DFT results

the Pd(acac)2 crystal (crystalline molecular solid, P21/c symmetry, primitive-cell Z = 2) was studied in rev-vdW-DF2, where its mean Pd-O bond length equals 1.999 Å, its shortest intermolecular C-C contact equals 3.28 Å, its shortest intermolecular C-H contact equals 2.75 Å, its shortest intermolecular O-H contact equals 2.59 Å and its shortest intermolecular Pd-C contact equals 3.38 Å.